DFT results

| formula | theory | remark | result |
|---|---|---|---|
| rhombohedral Bi2GeTe4(0001) with a cubic CoSi2(111) overlayer | r²SCAN+rVV10 | - | shortest interatomic distance across the interface 2.68 Å; interface dipole Δ 0.794 eV |
| film of AuAl2 on InAlAs2(001) | r²SCAN with HSE06 band edges | this method failed a lab check: a barrier's change between two contacts on one III–V crystal; this method failed a lab check: a barrier's change between two nitrides or other such compounds on Si or Ge | Φ_Bn 0.635 eV; Φ_Bp 0.725 eV |
| hexagonal AlN(10-10) with an α-Ta(110) overlayer | r²SCAN+rVV10 | - | shortest interatomic distance across the interface 2.17 Å; interface dipole Δ 1.18 eV |
| Pna21 MgGeN2(010) on Pnma NdRhO3(100) | r²SCAN+rVV10 with HSE06 band edges | 4f levels left out | band offset VBM(MgGeN2) − VBM(NdRhO3) -0.409 eV; band offset CBM(MgGeN2) − CBM(NdRhO3) 1.49 eV |